Simulation summary

[r2SCAN+U+rVV10] Fe2SbI8 (Cm, no. 8): magnetic moment = 0.0 μ_B/atom
[DFT-r2SCAN] Fe2NiIr3 (Cmmm): magnetic moment = 0.0 μ_B/atom
[r2SCAN+rVV10] UZr2S6 (P-31m): magnetic moment = 0.0 μ_B/atom
[DFT-r2SCAN] WCuCa2O6 (P2_1/c, no. 14): magnetic moment = 0.0 μ_B/atom
[r2SCAN+U] MnAgF4 (P2_1/c, no. 14): magnetic moment = 0.7 μ_B/atom
[DFT-r2SCAN] TiBe3 (R-3m): magnetic moment = 0.2 μ_B/atom
[r2SCAN+rVV10] AgS2O6F2 (P-1, no. 2): magnetic moment = 0.0 μ_B/atom
[r2SCAN+U] ZnNiVO9P2 (Pnma, no. 62): magnetic moment = 0.0 μ_B/atom
[r2SCAN+rVV10] CsRuCl6 (R-3m): magnetic moment = 0.0 μ_B/atom
[r2SCAN+rVV10] C6H8GdNO9S (P-1): magnetic moment = 0.3 μ_B/atom
[DFT-r2SCAN] Bi2ZnRhO6 (R3): magnetic moment = 0.1 μ_B/atom
[DFT-r2SCAN] EuRb2F6 (P-3m1, no. 164): magnetic moment = 0.6 μ_B/atom
[r2SCAN+U] TlCuFeF6 (C2): magnetic moment = 0.0 μ_B/atom
[DFT-r2SCAN] Mn2Ca3Li4N6 (C2/m, no. 12): magnetic moment = 0.0 μ_B/atom
[DFT-r2SCAN] Ga2MgBa8 (Imm2, no. 44): magnetic moment = 0.2 μ_B/atom
[DFT-r2SCAN] Al2Pd2TiMg (P-3m1, no. 164): magnetic moment = 0.0 μ_B/atom
[r2SCAN+rVV10] NpRb2O2Cl4 (C2/m, no. 12): magnetic moment = 0.1 μ_B/atom
[DFT-r2SCAN] Pd (R-3m, no. 166): magnetic moment = 0.4 μ_B/atom
[DFT-r2SCAN] Rh2CrGe (Fm-3m): magnetic moment = 1.0 μ_B/atom
[DFT-r2SCAN] CoCa6N5 (P6_3/mcm, no. 193): magnetic moment = 0.0 μ_B/atom
[DFT-r2SCAN] AlCuCoZr (F-43m, no. 216): magnetic moment = 0.0 μ_B/atom
[DFT-r2SCAN] Pd4NiMo (P2/m, no. 10): magnetic moment = 0.0 μ_B/atom
[DFT-r2SCAN] Rh3MnGe2 (P6_3/mmc, no. 194): magnetic moment = 0.0 μ_B/atom
[r2SCAN+U] PdF2-type CoF2: magnetic moment = 0.0 μ_B/atom